DFT results

According to LAK on r2SCAN geometries, an H atom (neighbours Zn at 1.82 Å (which has 4 O), In at 1.84 Å (4 O); nearest O at 2.50 and 2.54 Å) at an O vacancy holding two H (charge 0; as two H on metals; the missing O was bonded to 2 In, 1 Ga and 1 Zn; nearest metals In at 2.1 Å, Zn at 2.2 Å, Ga at 2.3 Å, In at 2.6 Å and Zn at 3.0 Å) in a-InGaZnO<sub>4</sub> (remark: such values missed their lab check, which had only other elements; a learned potential made the glass; the sign means little, as η is near 1) has a quadrupolar coupling C_Q(²H) of 0.038 MHz and an EFG asymmetry parameter η of 0.89.
At the r2SCAN+rVV10 level, P(OEt)3 adsorbed on α-cristobalite SiO2(101) with 4.9 single silanols per nm² (coverage 0.61 per nm², intact) (remark: this method missed its lab check) shows an energy of adsorption, negative when adsorption is favorable of -1.04 eV.